[rev-vdW-DF2] substitutional Al at a top-layer Si site of the Si-terminated ZrSi2(021) surface, axes c < a < b (remark: this method missed its lab check on pure metals): reaction energy ΔE for host + Al(s) → Al-substituted host + Si(s) = 0.47 eV, ΔE_seg (this site minus the equivalent site at 5.6 Å depth) = -0.07 eV
[RPBE on rescaled rev-vdW-DF2 geometries] one silicon atom replacing a host atom 4.0 Å beneath the (0001) face of ferromagnetic cobalt (remark: the same calculation in rev-vdW-DF2 missed its lab check on pure metals): formation energy of substitutional Si on the Co site, referenced to solid Si and ferromagnetic solid Co = -0.84 eV
[BEEF-vdW on rescaled rev-vdW-DF2 geometries] H in place of one Si atom 1.4 Å below the Si-terminated NiSi2(111) surface, H sits at the side of the vacancy, whose formation is included (remark: the same calculation in rev-vdW-DF2 missed its lab check on pure metals): substitution energy (H taken from gaseous ½ H2, Si returned to solid Si) = 1.57 eV, ΔE_seg (this site minus the equivalent site at 4.6 Å depth) = 0.40 eV
[rev-vdW-DF2] one substitutional platinum atom on the molybdenum sublattice 0.1 Å beneath the Mo/Si-terminated (110) facet of tetragonal-phase MoSi2 (remark: this method missed its lab check on pure metals): reaction energy ΔE for host + Pt(s) → Pt-substituted host + Mo(s) = -1.31 eV, ΔE_seg (this site minus the equivalent site at 4.6 Å depth) = -3.11 eV
[rev-vdW-DF2] Hf_Co in CoAl(110) (Al/Co-terminated, site depth 4.1 Å) (remark: this method missed its lab check on pure metals): formation energy of substitutional Hf on the Co site, referenced to solid Hf and ferromagnetic solid Co = 2.61 eV
[RPBE on rescaled rev-vdW-DF2 geometries] substitutional Ti at a site 1.8 Å below the Cu(100) surface (remark: the same calculation in rev-vdW-DF2 missed its lab check on pure metals): reaction energy ΔE for host + Ti(s) → Ti-substituted host + Cu(s) = 0.03 eV, ΔE_seg (this site minus the equivalent site at 5.4 Å depth) = -0.09 eV
[BEEF-vdW on rescaled rev-vdW-DF2 geometries] Ga substituting for one Al atom at a depth of 5.4 Å in Al-terminated Al3Ti(110) (remark: the same calculation in rev-vdW-DF2 missed its lab check on pure metals): ΔE for host + GaH3(g) → host with Ga in place of one Al + 3/2 H2(g) + Al(s) = -1.27 eV
[BEEF-vdW on rescaled rev-vdW-DF2 geometries] F_Si in CoSi(100) (Co/Si-terminated, site depth 0.6 Å), F moves off-site on relaxation (remark: the same calculation in rev-vdW-DF2 missed its lab check on pure metals; the clean slab may be magnetic; metastable, as the impurity lies lower away from the site): substitutional formation energy E_f (μ_F from gaseous HF minus 1/2 H2, μ_Si from bulk solid Si) = 1.86 eV
[BEEF-vdW on rescaled rev-vdW-DF2 geometries] Cu in place of one Nb atom 3.3 Å below the Si-terminated NbSi2(10-12) surface (remark: the same calculation in rev-vdW-DF2 missed its lab check on pure metals): reaction energy ΔE for host + Cu(s) → Cu-substituted host + Nb(s) = 2.79 eV, ΔE_seg (this site minus the equivalent site at 4.1 Å depth) = -0.57 eV
[rev-vdW-DF2] Cl substituting for one Al atom at a depth of 5.5 Å in Al-terminated γ-TiAl(110), (hkl) based on the 4-atom cell (remark: this method missed its lab check on pure metals): substitutional formation energy E_f (μ_Cl from gaseous HCl minus 1/2 H2, μ_Al from bulk solid Al) = 2.18 eV
[r2SCAN+rVV10 on rescaled rev-vdW-DF2 geometries] Cl in place of one Si atom in the top plane of the Si-terminated MnP-type RhSi(011) surface, c > a > b cell setting, Cl does not stay on the site when relaxed (remark: the same calculation in rev-vdW-DF2 missed its lab check on pure metals; metastable, as the impurity lies lower away from the site): substitutional formation energy E_f (μ_Cl from gaseous HCl minus 1/2 H2, μ_Si from bulk solid Si) = 0.94 eV, ΔE_seg (this site minus the equivalent site at 4.2 Å depth) = -2.62 eV
[BEEF-vdW on rescaled rev-vdW-DF2 geometries] Ta in place of one Sc atom 0.2 Å below the Al/Sc-terminated Al3Sc(111) surface (remark: the same calculation in rev-vdW-DF2 missed its lab check on pure metals): reaction energy ΔE for host + Ta(s) → Ta-substituted host + Sc(s) = 0.55 eV, ΔE_seg (this site minus the equivalent site at 4.9 Å depth) = -0.31 eV
[BEEF-vdW on rescaled rev-vdW-DF2 geometries] substitutional P at a site 1.9 Å below the Pd(100) surface, P moves off-site on relaxation (remark: the same calculation in rev-vdW-DF2 missed its lab check on pure metals): ΔE for host + PH3(g) → host with P in place of one Pd + 3/2 H2(g) + Pd(s) = -1.40 eV, ΔE_seg (this site minus the equivalent site at 3.9 Å depth) = -0.35 eV
[BEEF-vdW on rescaled rev-vdW-DF2 geometries] substitutional Hf at a site 3.8 Å below the Ir(100) surface (remark: the same calculation in rev-vdW-DF2 missed its lab check on pure metals; the real surface reconstructs, unlike this one): reaction energy ΔE for host + Hf(s) → Hf-substituted host + Ir(s) = -2.21 eV
[BEEF-vdW on rescaled rev-vdW-DF2 geometries] S in place of one Mo atom 0.6 Å below the Si-terminated Mo3Si(110) surface, S relaxes off the site (remark: the same calculation in rev-vdW-DF2 missed its lab check on pure metals; metastable, as the impurity lies lower away from the site): S_Mo defect formation energy with chemical potentials from gas-phase H2S minus H2 for S and the elemental solid for Mo = 1.05 eV, ΔE_seg (this site minus the equivalent site at 4.1 Å depth) = -0.84 eV
[BEEF-vdW on rescaled rev-vdW-DF2 geometries] Mg-substituted NiAl(110) (one Al replaced in the terminating Al/Ni plane) (remark: the same calculation in rev-vdW-DF2 missed its lab check on pure metals): reaction energy ΔE for host + Mg(s) → Mg-substituted host + Al(s) = 0.34 eV, ΔE_seg (this site minus the equivalent site at 4.2 Å depth) = -0.53 eV